Calculated properties

## non-crystalline Si3N4 with 4.3 surface NH2 and 4.3 surface NH per square nanometer, reaction N-H* + Ru(tmm)(CO)3 → N-Ru(CO)3(tmm·H)* (Ru(tmm)(CO)3 = tricarbonyl(trimethylenemethane)ruthenium) at a full inhibitor layer of benzenethiol (bound by PhSH + NH2* → C6H5S* + NH3; 3.4 per nm²), less one molecule per cell,, 1.16 nm² periodic slab, gas held at 10 Pa
transition-state theory on rev-vdW-DF2//r²SCAN+rVV10 results
remark: not checked against measurements; its edge-sharing tetrahedra may be unusually reactive; one patch of a glass that a learned potential made; the slab has a lower form; with estimated vibrations
Arrhenius activation energy of the reaction from the adsorbed state (250 °C): 1.45 eV
log10 of the rate constant of the reaction from the adsorbed state in s⁻¹ (250 °C): -0.8
log10 of the reverse rate constant in s⁻¹ (250 °C): 5.9
log10 of the forward rate per site in s⁻¹, ignoring the reverse reaction (250 °C): -10.8

## amorphous HfO2 with 6.7 OH/nm², reaction O-H* + HfCp(NMe2)3 → O-Hf(C5H5)(NMe2)2* + HNMe2 (HfCp(NMe2)3 = (cyclopentadienyl)tris(dimethylamido)hafnium) at a full inhibitor layer of trichloro(propyl)silane (bound by Si(nPr)Cl3 + H* → SiC3H7Cl2* + HCl; 2.5 per nm²), 1.19 nm² periodic slab, gas held at 10 Pa
transition-state theory on rev-vdW-DF2//r²SCAN+rVV10 results
remark: not checked against measurements; a higher saddle may lie on the way; a spectator ligand has slipped on or left its metal; an unconfirmed saddle; one patch of a glass that a learned potential made; with estimated vibrations
Arrhenius activation energy of the reaction from the adsorbed state (250 °C): 2.77 eV
log10 of the rate constant of the reaction from the adsorbed state in s⁻¹ (250 °C): -18.6
log10 of the reverse rate constant in s⁻¹ (250 °C): 8.8
log10 of the reaction probability per collision (250 °C): -31.8

## bare Mo(110), reaction InCp → In* + C5H5* (InCp = (cyclopentadienyl)indium), 1.12 nm² cell, gas at 10 Pa
transition-state theory on rev-vdW-DF2//r²SCAN+rVV10 results
remark: this method missed its lab check on sticking probabilities; a higher saddle may lie on the way; the adsorbed molecule has a nearly broken bond
Arrhenius activation energy of the reaction from the adsorbed state (250 °C): 0.06 eV
log10 of the rate constant of the reaction from the adsorbed state in s⁻¹ (250 °C): 12.2

## amorphous SiO2 with 4.1 OH/nm², reaction O-H* + Ru(tmm)(CO)3 → O-Ru(CO)3(tmm·H)* (Ru(tmm)(CO)3 = tricarbonyl(trimethylenemethane)ruthenium) at a full inhibitor layer of (tert-butyl)(dimethylamino)dimethylsilane (bound by SiMe2(tBu)(NMe2) + H* → SiC6H15* + C2H7N; 2.1 per nm²), less one molecule per cell,, 1.45 nm² periodic slab, gas held at 10 Pa
transition-state theory on r²SCAN+rVV10 results
remark: not checked against measurements; from a constrained structure, not a true saddle; one patch of a glass that a learned potential made; the slab has a lower form; with estimated vibrations
Arrhenius activation energy of the reaction from the adsorbed state (250 °C): 1.07 eV
log10 of the prefactor of the reaction from the adsorbed state in s⁻¹ (250 °C): 11.9
log10 of the rate constant of the reaction from the adsorbed state in s⁻¹ (250 °C): 1.6
log10 of the reverse rate constant in s⁻¹ (250 °C): 4.3
log10 of the forward rate per site in s⁻¹, ignoring the reverse reaction (250 °C): -6.5

## amorphous Al2O3 with 7.2 OH per nm², reaction [C6H6N]* + MoOCl4 → Cl* + [C6H6N]MoOCl3 at a full inhibitor layer of aniline (bound by aniline + OH* → C6H6N* + H2O; 4.5 per nm²), less one molecule per cell,, 1.11 nm² cell, gas at 10 Pa
transition-state theory on rev-vdW-DF2//r²SCAN+rVV10 results
remark: not checked against measurements; from a constrained structure, not a true saddle; one patch of a glass that a learned potential made; the slab has a lower form; with estimated vibrations
Arrhenius activation energy of the reaction from the adsorbed state (400 °C): 0.87 eV
log10 of the rate constant of the reaction from the adsorbed state in s⁻¹ (400 °C): 6.7
log10 of the reaction probability per collision (400 °C): -4.3

## bare (100) face of TiN, reaction Mo(PhEt)2 → Mo(PhEt)* + PhEt* (Mo(PhEt)2 = bis(ethylbenzene)molybdenum) at a full inhibitor layer of acetic acid (bound by AcOH → C2H3O2* + ½ H2; 5.6 per nm²), less one molecule per cell,, 1.78 nm² periodic slab, gas held at 10 Pa
transition-state theory on optB88-vdW//r²SCAN+rVV10 results
remark: not checked against measurements; a spectator ligand has slipped on or left its metal; from a constrained structure, not a true saddle; with estimated vibrations
Arrhenius activation energy of the reaction from the adsorbed state (250 °C): 2.72 eV
log10 of the rate constant of the reaction from the adsorbed state in s⁻¹ (250 °C): -13.4
log10 of the reverse rate constant in s⁻¹ (250 °C): -14.5
log10 of the reaction probability per collision (250 °C): -20.5

## clean (111) surface of copper, reaction [C2H3O2]* + Ru(dmbd)(CO)3 → [C2H3O2]Ru(dmbd)(CO)2* + CO (Ru(dmbd)(CO)3 = tricarbonyl(2,3-dimethylbutadiene)ruthenium) at a full inhibitor layer of acetic acid (bound by AcOH → C2H3O2* + ½ H2; 6.7 per nm²), 1.48 nm² periodic slab, gas held at 10 Pa
transition-state theory on rev-vdW-DF2//r²SCAN+rVV10 results
remark: not checked against measurements; an unconfirmed saddle; with estimated vibrations
Arrhenius activation energy of the reaction from the adsorbed state (250 °C): 1.97 eV
log10 of the rate constant of the reaction from the adsorbed state in s⁻¹ (250 °C): -7.9
log10 of the reverse rate constant in s⁻¹ (250 °C): 8.9
log10 of the reaction probability per collision (250 °C): -23.9

## clean (110) surface of tungsten, reaction Mo(CO)6 → Mo(CO)5* + CO* at a full inhibitor layer of 2,2,6,6-tetramethyl-3,5-heptanedione (enol) (bound by Hthd → C11H19O2* + ½ H2; 1.3 per nm²), 1.48 nm² periodic slab, gas held at 10 Pa
transition-state theory on optB88-vdW//r²SCAN+rVV10 results
remark: not checked against measurements; from a constrained structure, not a true saddle; its electronic state is in doubt; the rate leaves out the wait in a deeper state, so may be far too fast; the top may be a constrained point on the way into the layer; with estimated vibrations
Arrhenius activation energy of the reaction from the adsorbed state (250 °C): 1.30 eV
log10 of the rate constant of the reaction from the adsorbed state in s⁻¹ (250 °C): -2.1

## H/Si(100)-(2×1) at one H per dimer atom, reaction Si-H* + Ru(cymene)(chd) → Si-Ru(cymene)(chd·H)* (Ru(cymene)(chd) = (1,3-cyclohexadiene)(p-cymene)ruthenium), 1.18 nm² periodic slab, gas held at 10 Pa
transition-state theory on r²SCAN+rVV10 results
remark: this method missed its lab check on sticking probabilities; a lower path may exist; crowded by its periodic images; the saddle covers only part of the step; with estimated vibrations
Arrhenius activation energy of the reaction from the adsorbed state (250 °C): 1.47 eV
log10 of the prefactor of the reaction from the adsorbed state in s⁻¹ (250 °C): 13.3
log10 of the rate constant of the reaction from the adsorbed state in s⁻¹ (250 °C): -0.8
log10 of the forward rate per site in s⁻¹, ignoring the reverse reaction (250 °C): -8.7

## amorphous TiO2 with 4.1 OH/nm², reaction OH* + EtOH → OEt* + H2O (EtOH = ethanol), 1.46 nm² periodic slab, gas held at 10 Pa
transition-state theory on ωB97M-V//r²SCAN+rVV10 results
remark: r2SCAN+rVV10 missed its lab check on sticking probabilities; a lower path may exist; one patch of a glass that a learned potential made; the saddle may be that of another motion
Arrhenius activation energy of the reaction from the adsorbed state (250 °C): 0.72 eV
log10 of the rate constant of the reaction from the adsorbed state in s⁻¹ (250 °C): 7.1
log10 of the reverse rate constant in s⁻¹ (250 °C): 12.6
log10 of the reaction probability per collision (250 °C): -2.6

## clean germanium (100) surface with p(2×2) ordering of buckled dimers, reaction SiH2Cl2 → SiH2Cl* + Cl*, 1.28 nm² periodic slab, gas held at 10 Pa
transition-state theory on rev-vdW-DF2//r²SCAN+rVV10 results
remark: this method missed its lab check on sticking probabilities; a lower path may exist
Arrhenius activation energy of the reaction from the adsorbed state (250 °C): 0.31 eV
log10 of the rate constant of the reaction from the adsorbed state in s⁻¹ (250 °C): 8.9
log10 of the reverse rate constant in s⁻¹ (250 °C): 1.7
log10 of the forward rate per site in s⁻¹, ignoring the reverse reaction (250 °C): 0.2

## H-covered Si0.5Ge0.5(100)-(2×1) in which both atoms of every dimer carry one H each, reaction Ge-H* + GeH4 → Ge-GeH3* + H2, 1.22 nm² periodic slab, gas held at 10 Pa
transition-state theory on optB88-vdW//r²SCAN+rVV10 results
remark: r2SCAN+rVV10 missed its lab check on sticking probabilities; one random arrangement of the alloy
Arrhenius activation energy of the reaction from the adsorbed state (250 °C): 1.80 eV
log10 of the rate constant of the reaction from the adsorbed state in s⁻¹ (250 °C): -5.1
log10 of the reverse rate constant in s⁻¹ (250 °C): -12.1
log10 of the reaction probability per collision (250 °C): -17.5